First-principles data

AuCdGe₈ in Cmmm, No. 65 by DFT (PBE) => formation energy per atom 0.18 eV per atom
SnSi₃Ge₄ in P3m1, No. 156, shear strain of +3% between the [0001] and [11̄00] directions by PET-OMAD-S (machine-learned potential) => energy relative to the unstrained structure 2.100 meV per atom, τ 0.974 GPa
HgCdSTe in P3m1, No. 156 by MACE-MPA-0 (machine-learned potential) (remark: without LO-TO splitting) => maximum zone-center phonon frequency (no LO-TO splitting) 204 cm-1
PbCdS₂ in P4/mmm, No. 123, constrained to the PbCdSe₂ lattice by WC => DOS within ~0.2 eV of EF 0.140 states/eV per atom